Simulation summary

At the PBEsol level, Al1 Ga1 N1 P1 (space group Pm) (remark: doubtful) shows an arithmetic mean of the Voigt and Reuss shear moduli of 68.71 GPa, a Hill Young's modulus EH of 173.0 GPa, a VRH Poisson's ratio of 0.259, a HV (empirical estimate) of 10.38 GPa, an aggregate compressional wave velocity VP of 7.323 km s⁻¹ and a polycrystalline shear wave velocity of 4.175 km s⁻¹.

According to PBE, BiSbTe3 (space group Immm) has a formation energy from the elements of -0.03 eV/atom.

According to PBE+D3(BJ), WSe3 (tungsten triselenide) (space group P4/ncc) has an a-axis length of 6.203 angstrom, a lattice parameter c of 11.60 angstrom, a crystallographic density Dx of 6.263 g/cc, an average nearest-neighbour interatomic distance of 2.355 angstrom and a shortest interatomic distance involving W of 2.251 angstrom.

According to LDA, Hf2 Nb1 O8 V1 (space group Cmm2) has a formation energy from the elements of -3.38 eV/atom.

At the SevenNet-0 (machine-learned potential) level, Ca2 O6 Ti1 Zr1 (space group P4/mmm) (remark: without LO-TO splitting) shows a highest optical phonon frequency at Γ of 801 cm⁻¹.

According to revPBE, Ba2InNbO6 (barium indium niobate) (space group P4/mmm) (+2% isotropic strain within the (001) plane) has an electron effective mass of 0.45 m_0.

At the PBEsol level, ordered Sn0.5Ge0.5O2 (space group Cmmm) shows an arithmetic mean of the Voigt and Reuss shear moduli of 106.9 GPa and a Hill Young's modulus EH of 275.4 GPa.

At the PBEsol level, Cd5 Ga3 (space group Pmmm) (+2% isotropic strain within the (010) plane) shows an average in-plane stress (σxx + σyy)/2 (tensile > 0) of 1.625 GPa.

At the SCAN level, Nb1 Ti2 (space group P-3m1) (remark: doubtful: it includes the strain energy of another functional's geometry) shows a formation energy from the elements of 0.11 eV/atom.

According to PBE, Ag9 Bi1 In1 Sn1 (space group P3m1) (+2% isotropic strain within the (0001) plane) has a cell volume per atom of 20.2 A^3/atom.

According to PBE, a sheet of CdBr2 (cadmium dibromide) (isotropic in-plane strain of +0.75%) has an E_vac − E_CBM of 4.11 eV.

At the PBE+D3 level, Au1 In1 O1 (space group Cmme) shows a cell volume per atom of 21.2 A^3/atom.

At the r²SCAN level, a sheet of ZrS2 (zirconium disulphide) shows an E_vac − E_CBM of 5.23 eV.

At the r²SCAN+D3(BJ) level, Nb2WMoS8 (space group Pmm2) (+1% biaxial strain in the (010) plane) shows an a-axis length of 3.292 angstrom, a b of 12.15 angstrom, a lattice parameter c of 5.706 angstrom, a crystallographic density Dx of 5.253 g/cc, an average nearest-neighbour interatomic distance of 2.424 angstrom and a minimum first-shell distance around W of 2.408 angstrom.

At the rev-vdW-DF2 level, Hf1 S2 Se2 W1 (space group P3m1) shows a cell volume per atom of 21.1 A^3/atom.

At the PBE level, ScNbO4 (scandium orthoniobate) (space group P-4m2) shows a harmonic average of the effective mass of holes over crystal directions of 1.414 m_0.